At the ωB97M-V/SMD//B3LYP-D4 with no outer waters level, [WO₂F(OH)₂(H₂O)]- (solvent: water) (distorted octahedral structure, 2S + 1 = 1) shows a WBI of the W-F bond of 0.42, a minimum Wiberg index of the W=O bonds of 1.59, a max WBI(W–O_oxo) of 1.60, a tungsten–hydroxo Wiberg bond order (WBO) of 0.71 and a Wiberg bond order between W and coordinated water of 0.15.